Simulation summary

With DFT-PBEsol, we obtain for rhombohedral InGaO3 [R3c] (remark: doubtful: it includes the strain energy of another functional's geometry) a formation energy referenced to the R-3c phases of In2O3 and Ga2O3 of 21.71 meV per atom.
Calculations on rhombohedral In3GaO6 [R3] with DFT-PBEsol yield a formation energy referenced to the R-3c phases of In2O3 and Ga2O3 of 19.14 meV per atom.